Simulation summary

At the r²SCAN level, the (100) surface of Mg5Rh4Au [P4/mmm] (ending in 5 Mg over Rh4Au) shows a work function of 3.01 eV.
According to r²SCAN, the (103) surface of CoPd2Pt2 [I4/mmm] (ending in half a plane of Co over Pt) has a work function of 5.01 eV.
At the r²SCAN level, a Rh2SnV(101) slab [I4/mmm] (V-terminated, with Rh beneath) shows a work function of 3.36 eV.
At the r²SCAN level, the (001) surface of IrF4 [Fdd2] (ending in IrF2 over 2 F) shows a work function of 6.71 eV.
At the r²SCAN level, a Ga2Ta3(211) slab [P4/mbm] (Ta-terminated, with Ta and 2 Ga beneath) shows a work function of 4.35 eV.
At the r²SCAN level, the (001) surface of MoPt3Si4 [Pnma] (ending in Si over Pt) shows a work function of 4.76 eV.
At the r²SCAN level, an Al2Ga4La3(001) slab [C2/m] (Ga-terminated, with La beneath) shows a work function of 3.70 eV.
At the r²SCAN level, a P3Ti4(310) slab [I-43d] (Ti-terminated, with TiP2 beneath) shows a work function of 3.85 eV.